## hydroxylated α-cristobalite SiO2(101) (single silanols, 4.9 OH/nm²), band of the O-H stretch of hydrogen-bonded OH bonded to Si (the higher in wavenumber of 2 such; one mode per cell) at the reacting site after the step O-Ru(EtCp)* + N2H4 → O-Ru(NHNH2)* + EtCpH (earlier: Ru(EtCp)(dmpd) binds at O-H and loses dmpd as Hdmpd; dmpd = 2,4-dimethylpentadienyl), 1.6 nm² surface cell
r²SCAN+rVV10 results
remark: not checked against measurements; the product may have lower forms
infrared intensity (per cell, field normal to the surface): 14 km/mol

## pristine α-Al2O3(0001), band of the rock of CH3 bonded to N (the 3rd highest in wavenumber of 4 such; one mode per cell) at the reacting site after the step SiMe2(NMe2)2 → SiMe2(NMe2)* + NMe2*, 1.4 nm² surface cell
r²SCAN+rVV10 results
remark: not checked against measurements; other bonds also changed, which the equation doesn't show; the product may have lower forms
infrared intensity (per cell, field normal to the surface): 1.7 km/mol

## H-saturated Si(100)-2×1 (two H per dimer, one on each Si), band of the N-C stretch of CH3 bonded to N (one mode per cell) at the reacting site after the step Si-H* + Hf(NEtMe)4 → Si-NEtMe* + HfH(NEtMe)3, 1.2 nm² surface cell
DFT (PBEsol) results
remark: not checked against measurements; the product may have lower forms; rough, from few k-points
infrared intensity (per cell, summed over both in-plane directions): 63 km/mol

## bare molybdenum (110) substrate, band of the symmetric stretch of H bonded to B and Mo (mixed with the antisymmetric stretch of H bonded to B and Mo; the 2nd highest in wavenumber of 3 such; one mode per cell) at the reacting site after the step BH3 → BH2* + H*, 1.1 nm² surface cell
DFT (PBEsol) results
remark: not checked against measurements; the product may have lower forms
infrared intensity (per cell, field normal to the surface): 0.0 km/mol